DFT results

* Zn2Ga2O5 (Cm): DD-r2SCANH with spin-orbit coupling calculated band gap 4.8 eV
* AgGe₂P₃(0 0 1) slab (Cmc2₁): r2SCAN meta-GGA (remark: may be polar) surface formation energy 0.6 J/m^2
* alpha-quartz-type boron phosphate: r2SCAN+rVV10 shear modulus 90 GPa, E 208 GPa
* SnPd₃O₈ (C2/m): HSE06 hybrid DFT calculated band gap 2.8 eV